First-principles data

O vacancy with 2 added F atoms near the monoclinic HfO2(001)/amorphous SiO2 interface, 0.8 Å into the monoclinic HfO2 from interface 2 | r²SCAN (remark: one site in one model; a lower state of another sort isn't counted; not checked against measurements) | passivation reaction energy (negative if exothermic) exchanging atoms with F2 molecules (Fermi level at mid-gap of monoclinic HfO2): -9.87 eV | passivation reaction energy (negative if exothermic) from 2 HF, releasing H2 (Fermi level at mid-gap of monoclinic HfO2): -4.23 eV
an O dangling bond (backed by one Si) with added F near the interface of SiO2 on Si(001), 4.0 Å into the amorphous SiO2 from interface 1 | r²SCAN (remark: one site in one model; the site was built around H, so may be tight; a lower structure may be missing; the passivant doesn't stay bonded at the defect; the defect moves or rebonds away from this site; not checked against measurements) | passivation reaction energy (negative if exothermic) exchanging atoms with F2 molecules (Fermi level at mid-gap of Si): -1.37 eV | passivation reaction energy (negative if exothermic) from HF, releasing 1/2 H2 (Fermi level at mid-gap of Si): 1.45 eV
C on O's site with added F near the interface of amorphous SiO2 on amorphous InGaZnO4 (model 2), 1.9 Å into the amorphous InGaZnO4 from interface 1 | r²SCAN (remark: one site in one model; includes a wider rearrangement of the stack; an unsure charge correction; its depth differs with its charge; not checked against measurements) | passivation reaction energy (negative if exothermic) exchanging atoms with F2 molecules (Fermi level at mid-gap of amorphous InGaZnO4): -2.87 eV | passivation reaction energy (negative if exothermic) from HF, releasing 1/2 H2 (Fermi level at mid-gap of amorphous InGaZnO4): -0.05 eV
a Si dangling bond (backed by one Ge, one O and one Si) with added F near the interface of SiO2 on Si0.5Ge0.5(001) strained to Si, 0.7 Å into the Si0.5Ge0.5 from interface 2 | HSE (remark: one site in one model; the site was built around H, so may be tight; a lower structure may be missing; not checked against measurements) | passivation reaction energy (negative if exothermic) exchanging atoms with F2 molecules (Fermi level at mid-gap of Si0.5Ge0.5): -4.82 eV | passivation reaction energy (negative if exothermic) from HF, releasing 1/2 H2 (Fermi level at mid-gap of Si0.5Ge0.5): -1.91 eV